First-principles data

With HSE, we obtain for a vacancy on the Si sublattice in quartz (silica) (space group P3221) (charge -3, spin 1/2, about C1 symmetry, nucleus: O with 2 Si at 1.59 to 1.65 Å, 4.97 Å from the atom with the most spin) (remark: HSE06, which gave the structure, may spread the hole too far) a principal component of A(¹⁷O) with the smallest absolute value of -8.96 MHz, a ¹⁷O A-tensor eigenvalue of intermediate magnitude of -9.04 MHz, a largest-magnitude principal value of the ¹⁷O hyperfine tensor of -15.1 MHz and a core-polarization contribution to the ¹⁷O isotropic hyperfine coupling constant of 1.34 MHz. With HSE, we obtain for an oxygen divacancy in monoclinic hafnium oxide (space group P21/c) (charge -3, spin 1/2, on the O site with 4 Hf at a mean 2.20 Å and the O site with 4 Hf at a mean 2.20 Å, about Ci symmetry, nucleus: O with 3 Hf at 2.03 to 2.12 Å, 5.14 Å from the atom with the most spin, mean of 2 alike) a principal component of A(¹⁷O) with the smallest absolute value of -2.04 MHz, a ¹⁷O A-tensor eigenvalue of intermediate magnitude of -2.33 MHz, a largest-magnitude principal value of the ¹⁷O hyperfine tensor of -4.01 MHz and a core-polarization contribution to the ¹⁷O isotropic hyperfine coupling constant of 0.21 MHz. With HSE, we obtain for a vacancy on the O sublattice in corundum (alumina) (charge +1, spin 1/2, about C2 symmetry, nucleus: O with 4 Al at 1.84 to 1.98 Å, 1.84 Å from the atom with the most spin, mean of 2 alike) a principal component of A(¹⁷O) with the smallest absolute value of -8.47 MHz, a ¹⁷O A-tensor eigenvalue of intermediate magnitude of -8.51 MHz, a largest-magnitude principal value of the ¹⁷O hyperfine tensor of -16.4 MHz and a core-polarization contribution to the ¹⁷O isotropic hyperfine coupling constant of 1.80 MHz.